Computed values

We ran r²SCAN on NbTi₄Zr₃N₈ (Pm, monoclinic) and found that its electronic DOS in a window of about ±0.4 eV centered on the Fermi energy is 0.381 states/eV per atom. When Zn₂Mg₆Te₇Se (Imm2, orthorhombic) is calculated with r²SCAN, the mean atomic volume is 25.8 Å3/atom. We ran MACE-MPA-0 (machine-learned potential) on the (001) surface of Pt3Pd2 (C2/m) (8.7 Å film) and found that its E_surf is 1.91 J/m^2. We ran PET-OMat-S+D3(BJ) (machine-learned potential) on a sheet of γ-InSe (R3m) (3 layers) and found that its cleavage energy Ecl is 0.33 J/m^2. We ran PBE+D3(BJ) on a 2D slab of ZnPS₃ (C2/m, monoclinic) (2-layer) and found that its mean nearest-neighbor separation is 2.137 Å, its z_max − z_min of the atomic positions is 9.625 Å and its average interlayer spacing is 6.399 Å. When Ga₂Sc₃N₅ (Immm, orthorhombic) is calculated with GGA-PBE, the density is 5.289 g cm⁻³, the mean nearest-neighbor separation is 2.171 Å, the lattice parameter a is 3.126 Å, the b-axis lattice constant is 4.492 Å, the c-axis lattice parameter is 15.40 Å and the mean interatomic distance between gallium and its 6 nearest neighbouring atoms is 2.180 Å. When the Ga₂ZnS₄(101) surface (I4̄2m, tetragonal) (film thickness 18.6 Å) is calculated with GGA-PBE, the ionization potential (IP) is 6.27 eV. When the neutral Cd vacancy (V_{Cd}) in AlCdScO₄ (R3m, rhombohedral) (28-atom simulation cell, with respect to the elemental phases) is calculated with GGA-PBEsol, the defect formation energy is 4.74 eV. We ran LAK on the neutral Mg vacancy (V_{Mg}) in Al₃Mg (Cmmm, orthorhombic) (32-atom supercell) and found that its electronic DOS in a window of about ±0.4 eV centered on the Fermi energy is 0.357 states/eV per atom. We ran GGA-PBE on SrCsCl₃ (Cmcm, orthorhombic) (remark: doubtful) and found that its hole effective mass (harmonic mean over directions) is 1.811 m₀. We ran LDA on a 2D slab of GaInSeTe (R3m, rhombohedral) (4-layer) (remark: doubtful) and found that its electron affinity is 5.18 eV. When the neutral Hf vacancy (V_{Hf}) in a sheet of HfSe₂ (36-atom supercell) is calculated with LDA (remark: doubtful: the moment doesn't fit the electron count, so bands are partly filled on this k-mesh), the calculated largest gap near EF is 0.659 eV and the calculated energy of the lowest unoccupied state relative to the highest occupied state is 0.000 eV. When the neutral Mg vacancy (V_{Mg}) (site 1 of 3) in ZnMg₂O₃ (P2/m, monoclinic) (24-atom supercell) is calculated with LDA (remark: doubtful: the moment doesn't fit the electron count, so bands are partly filled on this k-mesh), the net magnetic moment of the simulation cell (spin only) is 0.729 μ_B and the maximum local spin moment is 0.083 μ_B. When a neutral Rh vacancy (next to 6 Al and 3 Th) in ThRhAl (P31m) (27-atom cell) is calculated with GGA-PBEsol, the electronic DOS in a window of about ±0.4 eV centered on the Fermi energy is 0.703 states/eV per atom. We ran r²SCAN on WAl₆O₁₂ (R3̄, rhombohedral) and found that its lattice parameter a is 8.607 Å, its c-axis lattice parameter is 8.039 Å, its density is 5.194 g cm⁻³, its mean nearest-neighbor separation is 1.868 Å and its mean interatomic distance between aluminum and its 6 nearest neighbouring atoms is 1.935 Å. We ran HSE06@PBE on zinc-blende ZnS (F-43m) and found that its calculated largest gap near EF is 3.310 eV and its calculated energy of the lowest unoccupied state relative to the highest occupied state is 3.310 eV. Measurements on it find a band gap of 3.6 eV (β, 0 K).